| Crystal | Symmetry | Case | Method | Remark | Lowest optical phonon at the zone centre (negative if imaginary) [cm⁻¹] |
|---|---|---|---|---|---|
| C8H28F6N2O4V2 | #2 | pressurized to 1 GPa | r²SCAN+D3(BJ) | - | 50.29 |
| UCuSb | #194 | - | DFT (PBEsol) | doubtful: this method may have relaxed the cell to another structure than the given one | 47.57 |
| MgAuSb | #216 | biaxial ε∥ = -2%, (001) plane | DFT (r2SCAN) | - | 123.2 |
| Co3CuPtNi3 | Fmmm | - | EAM (force field) | - | 86.60 |
| ZrSn2Te6 | P-3m1 | - | rev-vdW-DF2 | - | 14.13 |
| CoAu5 | #65 | - | EAM (force field) | not the ground state | 70.13 |
| Cl | #64 | pressurized to 6 GPa | PET-OMat-S+D3(BJ) (machine-learned potential) | - | 65.49 |
| C14H10 | #4 | pressurized to 6 GPa | HSE06+D3(BJ) | doubtful: the cell isn't fully relaxed | 46.25 |
| SnGeSi4 | Cm | - | PET-OMAD-S (machine-learned potential) | - | 72.89 |
| CoPd5Si3 | #119 | - | DFT (PBEsol) | - | 86.09 |
| TiWNi2Al4 | Pmm2 | - | EAM (force field) | doubtful: it relaxed to a cell whose proportions differ from the given one's by over 8% | 26.39 |
| C7H7N5O2S | #2 | - | rVV10 | - | 36.58 |
| Pd2BiTe3 | P-3m1 | - | PET-OMat-S (machine-learned potential) | - | 51.68 |
| Ta8Mg | I4/mmm | - | PET-OMAD-S (machine-learned potential) | - | 47.95 |
| LaCo2Ge2 | #139 | - | PET-OMat-S (machine-learned potential) | - | 123.4 |
| CoCuAl | Imma | - | EAM (force field) | - | 11.22 |